With HSE06, we obtain for substitutional Zr replacing Hf at the monoclinic HfO2 (100) twin boundary (charge 0, one solute atom per 1.10 nm²) (remark: not checked against measurements) an energy change on moving the solute from a substitutional site in bulk HfO2 to the most stable segregation site of 0.00 eV.